DFT-r2SCAN run on Pt₂CuAg (R3̄m) finished: ΔHf = -0.1 eV atom⁻¹
DFT (LDA) run on Ta6Ga2Ge9As (C2), (001) surface finished: electron work function = 4.6 eV
DFT-r2SCAN run on Cu3Au-type ZrIr₃ finished: ΔHf = -0.8 eV atom⁻¹
r²SCANh run on Cu₁₆ZnGa₁₅Se₁₆S₁₅At (P1) finished: ρ = 5.17 g/cc, energy relative to the most stable decomposition products = 20 meV per atom
HSE06, as a correction to r²SCAN+rVV10 run on BaSnF6 (R-3), (11-20) surface, atoms: as cut, against: Si finished: IP_HSE06 = 11.15 eV, EA (HSE06) = 3.31 eV
r²SCAN+rVV10 run on Li3IrPd4Zn4In4 (Fm-3m), (331) surface finished: surface energy σ = 1.2 J m-2
DFT-r2SCAN run on (120)-oriented Li₂Te₂O₅ surface (Pbcn) finished: surface energy σ = 0.2 J m-2
DFT-r2SCAN run on Pt6ZnAl (P4/mmm), (113) surface finished: surface energy σ = 1.8 J m-2